Calculated properties

r2SCAN meta-GGA gives the (21-30) surface of BaRh3Ga2 [P6/mmm] (remark: perhaps lowered by a distortion) a surface formation energy of 1.4 J/m².

r2SCAN meta-GGA gives the hexagonal C40 titanium disilicide(10-10) surface a surface formation energy of 1.9 J/m².

r2SCAN meta-GGA gives the MgB(0001) surface [R-3m] a surface formation energy of 0.9 J/m².

r²SCAN+rVV10 predicts that the Ga4SnSb2S(110) surface [I-42m] has a surface formation energy of 0.7 J/m².

r2SCAN meta-GGA gives the (10-1) surface of Ca2AgTaO6 [P21/m] a surface formation energy of 1.1 J/m².

r2SCAN meta-GGA predicts that the (023) surface of Ti3PtN [Cmcm] has a surface formation energy of 2.3 J/m².

r²SCAN+U predicts that the TiVO3(0001) surface [R3c] (remark: may be polar) has a surface formation energy of 1.6 J/m².

r2SCAN meta-GGA predicts that the ordered Mg0.5Cd0.5Te(01-18) surface [R3m] has a surface formation energy of 0.3 J/m².

r2SCAN meta-GGA predicts that the Rb2PbO3(311) surface [Cmc21] has a surface formation energy of 0.4 J/m².

r2SCAN meta-GGA gives the (105) surface of Ag5B3 [I4/mcm] (remark: perhaps lowered by a distortion) a surface formation energy of 0.5 J/m².

r2SCAN meta-GGA gives the Ca3GdTe4(010) surface [Pmmm] a surface formation energy of 0.4 J/m².

r²SCAN+rVV10 gives the (101) surface of Cu2BeSiTe4 [I-4] a surface formation energy of 0.6 J/m².

r2SCAN meta-GGA predicts that the Ca2Ge3O8(22-1) surface [C2/m] has a surface formation energy of 0.9 J/m².

r2SCAN meta-GGA predicts that the Zn4InGaO7(10-10) surface [P63/mmc] has a surface formation energy of 1.1 J/m².

r2SCAN meta-GGA gives the CaLaZn10(10-11) surface [P6/mmm] a surface formation energy of 1.1 J/m².

r2SCAN meta-GGA gives the SrZnBr4(001) surface [I41/a] a surface formation energy of 0.2 J/m².